Computed values

## Ga3Al2P3Sb2 [Imm2], (100) surface, 4.0 Å film
DFT (PBEsol) results
electron affinity: 3.88 eV

## LaFI$_{2}$, nanosheet
DFT (PBEsol) results
electron affinity: 3.80 eV

## Nb5In [P4/mmm], (110) surface, 9.6 Å film
r2SCAN meta-GGA results
surface energy: 2.03 J/m²

## Zr3PdCu2Al3 [P31m], neutral Cu-on-Al antisite, 27-atom cell
r²SCAN+rVV10 results
density of states within about 0.4 eV of the Fermi level: 0.610 states/eV per atom

## monoclinic Mg$_{2}$MnCl$_{6}$ [C2/m], nanosheet, 1L nanosheet
HISS results
hole mass (harmonic mean over directions): 1.197 m_e
largest spin moment on one atom: 4.640 μB

## hexagonal YSi$_{2}$ [P6/mmm], point defect Sn$_\text{Y}$, substitution level 1/8
HSE06 hybrid DFT results
substitution energy: 3.89 eV

## rhombohedral LuBiO$_{3}$(11$\bar{2}$0) [R3c], slab thickness = 8.8 Å
BEEF-vdW results
electron affinity: 3.55 eV

## Sc2InN [P63/mmc]
DFT (PBEsol) results
formation energy: -1.29 eV per atom